MgIn$_{12}$Ga$_7$ [R$\bar{3}$, No. 148] by r2SCAN => field gradient Vzz (Mg) 0.26 ×10²¹ V/m², field gradient's asymmetry (Mg) 0.00, quadrupole coupling size (Mg) 1.25 MHz, highest NQR line (Mg) 0.376 MHz
CsTlO [C2/m, No. 12] by r2SCAN+rVV10 => field gradient Vzz (O) -2.37 ×10²¹ V/m², field gradient's asymmetry (O) 0.34, quadrupole coupling size (O) 1.47 MHz, highest NQR line (O) 0.431 MHz
ScPd$_9$Ga$_2$ [P4/mmm, No. 123] by r2SCAN => field gradient Vzz (Sc) -0.02 ×10²¹ V/m², field gradient Vzz (Ga) -0.17 ×10²¹ V/m², field gradient's asymmetry (Ga) 0.00, quadrupole coupling size (Ga) 0.710 MHz, highest NQR line (Ga) 0.355 MHz
BaRhPF [P4/nmm] by r2SCAN => field gradient Vzz (P) -2.13 ×10²¹ V/m², field gradient's asymmetry (P) 0.00, field gradient Vzz (F) 1.76 ×10²¹ V/m², field gradient's asymmetry (F) 0.00
La$_5$YMg$_2$ [I4/mmm, No. 139] by r2SCAN => field gradient Vzz (Y) -4.69 ×10²¹ V/m², field gradient's asymmetry (Y) 0.00, field gradient Vzz (Mg) 0.19 ×10²¹ V/m², field gradient's asymmetry (Mg) 0.01, quadrupole coupling size (Mg) 0.920 MHz, highest NQR line (Mg) 0.276 MHz
FeCo$_2$ [I4/mmm, No. 139] by r2SCAN => field gradient Vzz (Fe) 1.41 ×10²¹ V/m², field gradient's asymmetry (Fe) 0.00, field gradient Vzz (Co) -0.82 ×10²¹ V/m², field gradient's asymmetry (Co) 0.00, quadrupole coupling size (Co) 8.35 MHz, highest NQR line (Co) 1.79 MHz
Ca3Rh2As3 [Cmcm] by r2SCAN => field gradient Vzz (Rh) 6.32 ×10²¹ V/m², field gradient's asymmetry (Rh) 0.02
RuBiAsO [P4/nmm, No. 129] by r2SCAN => field gradient Vzz (Ru) 6.63 ×10²¹ V/m², field gradient's asymmetry (Ru) 0.00, quadrupole coupling size (Ru) 73.7 MHz, highest NQR line (Ru) 22.1 MHz, field gradient Vzz (Bi) -9.81 ×10²¹ V/m², field gradient's asymmetry (Bi) 0.00
Y6PtO12 [R-3] by r2SCAN => field gradient Vzz (Y) -13.1 ×10²¹ V/m², field gradient's asymmetry (Y) 0.30
Zr$_6$TaZn$_5$ [Immm, No. 71] by r2SCAN => field gradient Vzz (Ta) 3.57 ×10²¹ V/m², field gradient's asymmetry (Ta) 0.49, quadrupole coupling size (Ta) 273 MHz, highest NQR line (Ta) 57.1 MHz
CaMn2O4 [Fddd] by r2SCAN+U => field gradient Vzz (Ca) 5.84 ×10²¹ V/m², field gradient's asymmetry (Ca) 0.04, quadrupole coupling size (Ca) 5.76 MHz, highest NQR line (Ca) 1.23 MHz, field gradient Vzz (Mn) 4.59 ×10²¹ V/m², field gradient's asymmetry (Mn) 0.94
LuCuW$_2$O$_8$ [P2/c, No. 13] by r2SCAN => field gradient Vzz (Lu) 13.1 ×10²¹ V/m², field gradient's asymmetry (Lu) 0.75, quadrupole coupling size (Lu) 1103 MHz, highest NQR line (Lu) 222 MHz, field gradient Vzz (Cu) 1.96 ×10²¹ V/m², field gradient's asymmetry (Cu) 0.71
Mg$_2$V$_2$O$_7$ [C2/c, No. 15] by r2SCAN => field gradient Vzz (Mg) 1.31 ×10²¹ V/m², field gradient's asymmetry (Mg) 0.36, quadrupole coupling size (Mg) 6.28 MHz, highest NQR line (Mg) 1.84 MHz, field gradient Vzz (V) 3.19 ×10²¹ V/m², field gradient's asymmetry (V) 0.50
Rb$_3$TlO$_3$ [P2$_1$/c, No. 14] by r2SCAN => field gradient Vzz (Tl) 33.2 ×10²¹ V/m², field gradient's asymmetry (Tl) 0.47
C3H9NO3S [P212121] by r2SCAN+rVV10 => field gradient Vzz (N) 2.43 ×10²¹ V/m², field gradient's asymmetry (N) 0.87, quadrupole coupling size (N) 1.20 MHz, highest NQR line (N) 1.16 MHz, field gradient Vzz (S) 1.13 ×10²¹ V/m², field gradient's asymmetry (S) 0.69
CsNaSeO$_4$ [P6$_3$, No. 173] by r2SCAN => field gradient Vzz (Cs) -6.53 ×10²¹ V/m², field gradient's asymmetry (Cs) 0.00, quadrupole coupling size (Cs) 0.542 MHz, highest NQR line (Cs) 0.116 MHz, field gradient Vzz (Na) 0.51 ×10²¹ V/m², field gradient's asymmetry (Na) 0.00